DFT results

| Compound | Symmetry | Case | Theory | Remark | Result |
|---|---|---|---|---|---|
| V2AlC | P63/mmc | In migration by the vacancy mechanism, on Al's site, paired with a vacancy of Al | PBEsol on r²SCAN geometries | the same calculation in r2SCAN missed its lab check; diffusion in real samples may be far faster | equilibrium-vacancy diffusion activation energy with μ_Al set to bulk Al 3.56 eV |
| F-covered Si(111) with one adatom bound to each topmost Si | - | etch step (*Si)SiF3 + Cl2(g) → *SiCl + SiClF3(g) (Cl2 breaking the last Si-Si back bond; once the site has reacted with 2 F2), in-plane cell area of 1.15 nm² | HSE06-D3(BJ)//r²SCAN+rVV10 | an adsorbed atom starts beneath the surface; its k-points omit Γ, so the gap may be too wide | calculated thin-slab bandgap (before the etch step, surface states included) 1.94 eV; E_HOMO (slab, before reaction, vs. vacuum) -7.43 eV; lowest unoccupied level of the slab relative to the vacuum level before reaction -5.49 eV |
| a-InGaZnO₄ terminated by OH at an areal density of 6.9 nm⁻² | - | band of the Ga-O stretch of OH bonded to Ga (the higher in wavenumber of 2 such; one mode per cell) at the reacting site before the step O-H* + AlMe3 → O-AlMe2* + CH4, simulation cell of 1.2 nm² | r²SCAN+rVV10 | not checked against measurements; one small patch, and a learned potential made the glass | absolute IR intensity A per cell (E-field perpendicular to the surface) 25 km/mol |
| a Si vacancy near the interface of HfSiO4 on Si(001) | - | 4.6 Å into the Si from interface 1, the upper (001) face of Si against HfSiO4, at a site bonded to 4 Si | HISS | one site in one model; a nearby site is lower; a lower state of another sort isn't counted; not converged with the cell's size; the same calculation in HSE06 missed its lab check | thermodynamic charge-state transition energy (+1/0) from the top of the silicon valence band 0.28 eV; thermodynamic charge-state transition energy (0/-1) from the top of the silicon valence band 1.00 eV; thermodynamic charge-state transition energy (-1/-2) from the top of the silicon valence band 1.40 eV |
| hydroxylated monoclinic HfO₂(1̄11) surface bearing 2.3 terminal OH and 2.3 bridging OH per nm² | - | reaction O-AlMe2* + H2O → O-AlMe(OH)* + CH4 (co-reactant's ligand exchange; following O-H* + AlMe3 → O-AlMe2* + CH4; the grafted Al is bonded to one O and one OH of the surface), simulation cell of area 1.31 nm² | transition-state theory on HSE06-D3(BJ)//r²SCAN+rVV10 | r2SCAN+rVV10 missed its lab check on barriers; a higher saddle may lie on the way; the barrier may be largely the molecule's release from another site | decadic logarithm of the rate of passage over the barrier (s⁻¹ per empty site) starting from gas at 1 Torr and 300 °C 4.8; decadic logarithm of the rate of passage over the barrier (s⁻¹ per empty site) starting from gas at 1 Torr and 400 °C 4.4; base-10 logarithm of the forward reaction rate constant (s⁻¹) from the adsorbed complex at 100 °C 0.3; base-10 logarithm of the forward reaction rate constant (s⁻¹) from the adsorbed complex at 200 °C 3.1; base-10 logarithm of the forward reaction rate constant (s⁻¹) from the adsorbed complex at 300 °C 4.8; base-10 logarithm of the forward reaction rate constant (s⁻¹) from the adsorbed complex at 400 °C 6.1 |
| reaction Zr(CH3O)(MeCp)(CH3)* → Zr(CH3O)(CH3)* + (MeCp)* on Al-terminated D023-ZrAl3(110) | - | - | harmonic transition-state theory on optB88-vdW//rev-vdW-DF2 | the same calculation in rev-vdW-DF2 missed its lab check on barriers; the barrier may be too low, as DFT didn't follow the whole path; a much lower path may exist | decadic logarithm of the forward rate coefficient in s⁻¹ at 200 °C -1.5; decadic logarithm of the forward rate coefficient in s⁻¹ at 300 °C 1.1; decadic logarithm of the forward rate coefficient in s⁻¹ at 400 °C 2.9; log10 of the reverse rate coefficient in s⁻¹ per surface site at 300 °C, for unit coverages of the reacting species 6.1 |
| formation of Ti(SiHBrCl)Br₃ from TiBr₄ and SiHCl via gas-phase insertion | - | - | collision theory for hard spheres 5 Å across | not checked against measurements; no saddle was found, and the real rate may be far lower; may be far slower at low pressure | decadic logarithm of an upper limit on the reaction rate constant in cm³ per molecule per second at 100 °C in the high-pressure limit -9.5; decadic logarithm of an upper limit on the reaction rate constant in cm³ per molecule per second at 200 °C in the high-pressure limit -9.5; decadic logarithm of an upper limit on the reaction rate constant in cm³ per molecule per second at 300 °C in the high-pressure limit -9.4; decadic logarithm of an upper limit on the reaction rate constant in cm³ per molecule per second at 400 °C in the high-pressure limit -9.4 |
| added Ge atom in a-Ru₄₆W₂₈N₂₆ | - | atom relaxed after insertion at the largest voids, unweighted mean over sites | DFT (r2SCAN) | not checked against measurements; a learned potential made the glass; an estimate, as the glass settled further at some sites | solution energy with bulk germanium as the reference state 0.14 eV |
| Ru_Al at the coincidence-site-lattice interface between Al-terminated θ-CuAl₂(001) and Ta-terminated WC-type TaN(0001) | - | areal solute density 1/1.08 nm⁻², commensurate 3:15 surface cells, θ = 15°, ε(TaN) = 0.1%, -3.7% | DFT (r2SCAN) | this method missed its lab check; an idealized interface, with no sites tried inside the TaN; the host has moments that may be an artifact; the conductor would break within itself first; the fracture surfaces are metastable | change in Griffith work of interfacial separation per solute atom (Rice-Wang, negative if embrittling), solute on the CuAl₂ fracture surface -0.97 eV; solute effect on work of separation, ΔW_sep per unit area, solute on the CuAl₂ cleavage surface -0.14 J m⁻² |
| 2H-MoS2 (P63/mmc) with F on 6.25% of the S sites (2.3×10²¹ cm⁻³) | - | bulk layered crystal, periodic array of neutral dopants, at the undoped r2SCAN+rVV10 lattice, site symmetry m, no spin-orbit coupling | r²SCAN on r²SCAN+rVV10 geometries | not checked against measurements; another form is close in energy, and other methods may prefer it | change in VBM energy due to doping, with the host atom cores as reference -0.044 eV; spectral weight retained by the valence band edge 95 %; proportion of the VBM wavefunction residing on F 0.6 %; VBM spin splitting (minority − majority) 0.044 eV; EC(doped) − EC(undoped) with the host cores aligned 0.001 eV; unfolded spectral weight of the conduction band minimum 84 % |
| reaction Ti(CH3CH(CH3)O)(CH3C(CH3)O)* → Ti(CH3CH(CH3)O)* + CH3C(CH3)O* on Si/Ti-terminated Ti5Si3(0001) | - | - | rev-vdW-DF2 | the saddle has no imaginary mode on a rigid slab; the program warned about an electronic state | d(Ti–O) at the transition state for the bond being cleaved 2.85 angstrom; q_Bader(ads) at the TS -0.61 e; ΔZPE‡ (forward) -0.01 eV |
| a 4-atom Re cluster on Cu(100) | - | lowest heaped or upright form | r²SCAN+rVV10 | the heaped form may be barely stable, or a saddle | shortest Re-Re bond length in the cluster 2.29 angstrom; shortest bond length to surface Cu 2.47 angstrom; Σq_Bader over the cluster atoms 0.25 e; net spin magnetization of the cluster by Hirshfeld partitioning 1.9 μB; cluster–support adhesion energy, E_adh (gas-phase cluster fixed in the adsorbed geometry as reference, positive for binding) 9.21 eV |